DFT results

compound	symmetry	case	functional	average volume per atom [Å^3/atom]
Pb5STe4	R-3m	+2.25% biaxial strain in the (11-20) plane	DFT (r2SCAN)	34